First-principles data

According to rigid-ion Morse (force field), CaZrO$_{3}$ [Cmcm] has a shear modulus (Hill average) of 70.64 GPa, a Young's modulus (Hill average) of 184.3 GPa, a Poisson's ratio (Hill average) of 0.305, a longitudinal speed of sound in a polycrystal of 7.326 km/s, a transverse speed of sound in a polycrystal of 3.882 km/s and an elastic Debye temperature of 553.6 K. Measurements on CaZrO3 (Pnma) find a Young's modulus of 180 GPa (ceramic). At the PBEsol level, K$_{2}$AgSb [Cmcm] shows a shear modulus (Hill average) of 9.96 GPa, a Young's modulus (Hill average) of 25.57 GPa, a Poisson's ratio (Hill average) of 0.283, a longitudinal speed of sound in a polycrystal of 2.924 km/s, a transverse speed of sound in a polycrystal of 1.608 km/s and an elastic Debye temperature of 166.1 K. According to MACE-MPA-0 (machine-learned potential), CaLa$_{2}$Ni$_{2}$ [Cmmm] has a shear modulus (Hill average) of 14.80 GPa, a Young's modulus (Hill average) of 39.21 GPa, a Poisson's ratio (Hill average) of 0.324, a longitudinal speed of sound in a polycrystal of 3.240 km/s, a transverse speed of sound in a polycrystal of 1.652 km/s and an elastic Debye temperature of 184.5 K. According to EAM (force field), Ta$_{3}$Mo$_{8}$ [C2/m] has a shear modulus (Hill average) of 105.9 GPa, a Young's modulus (Hill average) of 277.6 GPa, a Poisson's ratio (Hill average) of 0.311, a longitudinal speed of sound in a polycrystal of 5.617 km/s, a transverse speed of sound in a polycrystal of 2.943 km/s and an elastic Debye temperature of 387.5 K. According to MACE-MPA-0 (machine-learned potential), Ta$_{4}$Nb$_{5}$ [I4/mmm] has a shear modulus (Hill average) of 16.74 GPa, a Young's modulus (Hill average) of 48.66 GPa, an elastic constant C11 of 234.0 GPa, an elastic constant C12 of 144.9 GPa, an elastic constant C13 of 145.6 GPa and an elastic constant C33 of 233.2 GPa. According to SevenNet-0 (machine-learned potential), Cu$_{3}$Ga$_{3}$S$_{2}$O$_{4}$ [P$\bar{1}$] has a shear modulus (Hill average) of 26.32 GPa, a Young's modulus (Hill average) of 71.46 GPa, a highest zone-centre vibration of the computed cell of 627.7 cm⁻¹, an energy of mixing from CuGaO2 and CuGaS2 in the R-3m structure of 66.68 meV/atom, a Poisson's ratio (Hill average) of 0.357 and a longitudinal speed of sound in a polycrystal of 4.649 km/s. According to PET-OMat-S+D3(BJ) (machine-learned potential), Mg2ZnCd2HgTe6 [Cm] has a shear modulus (Hill average) of 12.81 GPa, a Young's modulus (Hill average) of 34.71 GPa, a highest zone-centre vibration of the computed cell of 263.7 cm⁻¹, an energy of mixing from Mg3Cd2HgTe6 and Zn3Cd2HgTe6 in the Cm structure of 3.451 meV/atom, a Poisson's ratio (Hill average) of 0.355 and a longitudinal speed of sound in a polycrystal of 3.229 km/s. At the PET-OMAD-S (machine-learned potential) level, CaRh$_{3}$Ge$_{2}$ [P6/mmm] shows a shear modulus (Hill average) of 74.67 GPa, a Young's modulus (Hill average) of 191.2 GPa, an elastic constant C11 of 215.9 GPa, an elastic constant C12 of 73.41 GPa, an elastic constant C13 of 116.1 GPa and an elastic constant C33 of 298.9 GPa.